{"formula": "Cr3Si-type trimolybdenum silicide", "measured": "Debye temperature = 450 K", "xc": "DFT (r2SCAN)", "VRH Poisson's ratio": 0.274, "isotropic aggregate V_P [km s⁻¹]": 7.091, "speed of sound (shear waves, polycrystal) [km s⁻¹]": 3.957, "Debye temperature from elastic wave velocities [K]": 537.0}